formula, system, theory, remark, screening function (0.9 Å apart), screening function (1 Å apart)
pair of neutral Rh and Os atoms in vacuum, "lowest state found, V(r)/(Z_1Z_2e²/4πε_0r)", scalar-relativistic r2SCAN, not checked against measurements, 0.00729, 0.00483